Q: What does HSE06 give for triclinic Mg4ZrTi3O12 (P-1, #2)?
A: The mean atomic volume is 10.2 Å3/atom.

Q: What does HSE12s give for the point defect Zr_La in hexagonal CaLa2Ag6 (P6/mmm, #191) (sublattice concentration 1/6)?
A: The near-Fermi-level density of states (DOS, window half-width ≈ 0.4 eV) is 0.602 states/eV per atom.

Q: What does WC give for a neutral Li interstitial in AgCuAsO4 (I-4) (28-atom cell, from the pure elements) (remark: doubtful: it includes the strain energy of another functional's geometry)?
A: The defect formation enthalpy ΔHf is -3.04 eV.

Task: estimate the SCAN+rVV10 result for trigonal Mn2GeI6 (P-31m, #162) (remark: not the ground state).
Answer: maximum spin magnetic moment on a single atom 4.468 μB